Simulation summary

compound; symmetry; theory; remark; energy relative to the composition-weighted average of InGaP2 and InGaSb2 in their R3m forms [meV/atom]
GaInPSb; R3m, no. 160; PET-MAD-S 1.6 (machine-learned potential); doubtful: the cell and its end members may not have kept one structure; 136.0